Computed values

otherwise H-covered Si(001)-2×1, reaction InCl3(g) → InCl2* + Cl* (dissociative adsorption) at neighbouring atoms of two dimers in one row (bare Si and bare Si), 2.36 nm² cell | r²SCAN+rVV10 (remark: not checked against measurements) | reaction energy (from the separated reactants to the product) -3.25 eV
reaction N2H4* → NH2NH* + H* on Ru(0001) precovered with 1.3 COD per nm², 1.59 nm² cell, cod: 1,5-cyclooctadiene | r²SCAN+rVV10//rev-vdW-DF2 (remark: not checked against measurements) | reaction energy (each species adsorbed separately) -0.91 eV
Al(CH3)Cl* dissociation to Al(CH3)* + Cl* at the (100) surface of rhodium | optB88-vdW//rev-vdW-DF2 (remark: this method puts whole depositions too far uphill) | reaction energy (each species adsorbed separately) -0.52 eV
Ge(111) covered by 1 ML H (one per top Ge atom), etch step Cl(g) → Cl (on its neighbour Ge), with the surface's Ge-Ge parted (the first reaction of Cl• near the Ge-Ge back bond of (*Ge)GeCl3; once the site has reacted with 2 HCl), cell area 1.25 nm² | rev-vdW-DF2//r²SCAN+rVV10 (remark: not checked against measurements; its electronic state is in doubt; without the halogen atom's spin-orbit coupling) | reaction energy (from the separated reactants to the product) -2.36 eV